Task: estimate the GGA-PBEsol result for the band of the scissor of NH2 bonded to Hf (mixed with the scissor of NH2 bonded to Hf and Si; scissor of NH2 bonded to Si; 2 modes per cell) at the reacting site before the step N-HfCl(NH2)2* + NH3 → N-Hf(NH2)3* + HCl (earlier: HfCl4 binds at N-H and loses Cl as HCl, then NH3 replaces the grafted group's Cl with NH2, releasing HCl (twice)) on β-phase Si3N4 (0001) surface with areal densities of 6.0 NH2/nm² and 6.0 NH/nm² (1.5 nm² surface cell) (remark: not checked against measurements; rough, from few k-points).
Answer: IR intensity per cell summed over both in-plane directions 33 km/mol

Q: What does rev-vdW-DF2 give for the band of the skeletal bend at CH bonded to two C and Ru (mixed with the Ru-C stretch of C bonded to O and Ru; skeletal bend at Ru bonded to six C and O; the lower in wavenumber of 2 such; one mode per cell) at the reacting site after the step Ru(chd)(CO)3 → Ru(chd)(CO)2* + CO (chd = 1,3-cyclohexadiene) on α-cristobalite SiO2(101) slab bearing 4.9 single silanols (≡Si-OH) per square nanometer of surface (1.6 nm² surface cell) (remark: not checked against measurements; the product may have lower forms)?
A: The IR band intensity per simulation cell (electric field along the surface normal) is 0.2 km/mol.

Task: estimate the GGA-PBEsol result for the band of the rock of CH3 bonded to Si (the 3rd highest in wavenumber of 3 such; one mode per cell) at the reacting site after the step O-H* + SiMe3(NMe2) → O-SiMe3* + HNMe2 on amorphous HfO2 slab bearing 6.7 OH per square nanometer of surface (1.2 nm² surface cell) (remark: not checked against measurements; one small patch, and a learned potential made the glass; the product may have lower forms).
Answer: IR band intensity per simulation cell (electric field along the surface normal) 0.3 km/mol

Q: What does r2SCAN+rVV10 give for the band of the wag of SiH2 bonded to two Si (2 modes per cell) at the reacting site before the step H* + H* → H2(g) (with both atoms from the first of two neighbouring top atoms that aren't dimerised (SiH-H and SiH-H); each site atom also has an outer H) on H-covered Si(001)-2×1 (2.4 nm² cell) (remark: not checked against measurements)?
A: The IR band intensity per simulation cell (electric field along the surface normal) is 0.0 km/mol.

Task: estimate the rev-vdW-DF2 result for the band of the Hf-Cl stretch of Cl bonded to Hf (the lower in wavenumber of 2 such; one mode per cell) at the reacting site before the step O-H* + O-HfCl3* → (O)2HfCl2* + HCl (earlier: HfCl4 binds at O-H and loses Cl as HCl) on amorphous InGaZnO4 slab bearing 6.9 OH per square nanometer of surface (1.2 nm² surface cell) (remark: not checked against measurements; one small patch, and a learned potential made the glass; less sure, as it couples to atoms that were held).
Answer: IR band intensity per simulation cell (electric field along the surface normal) 3.9 km/mol

Q: What does rev-vdW-DF2 give for the band of the symmetric C-H stretch of CH3 bonded to N (3 modes per cell) at the reacting site after the step Ta(NMe2)5 → Ta(NMe2)4* + NMe2* on pristine Ru(0001) (1.0 nm² surface cell) (remark: not checked against measurements; the product may have lower forms)?
A: The IR band intensity per simulation cell (electric field along the surface normal) is 160 km/mol.